Simulation summary

ωB97X-D3(BJ) gives gaseous YEt2(OH)⁺ (doublet, rearranged, cation of: diethyl(hydroxo)yttrium) a minimum interatomic separation between Y and C of 2.255 Å and an yttrium–oxygen distance of 1.959 Å.